Simulation summary

OFR2 gives W3SeS (Cmcm, orthorhombic) (remark: doubtful: it includes the strain energy of another functional's geometry) a ΔE_mix vs. I4/mmm W3S2 and I4/mmm W3Se2 of 5.536 meV/atom.
HISS predicts that ordered W3Se0.5S1.5 (Amm2, orthorhombic) (remark: doubtful: it includes the strain energy of another functional's geometry) has a ΔE_mix vs. I4/mmm W3S2 and I4/mmm W3Se2 of 17.67 meV/atom.
PET-OMat-S (machine-learned potential) predicts that ordered W3Se1.5S0.5 (Amm2, orthorhombic) (remark: doubtful: it includes the strain energy of another functional's geometry) has a ΔE_mix vs. I4/mmm W3S2 and I4/mmm W3Se2 of 3.703 meV/atom.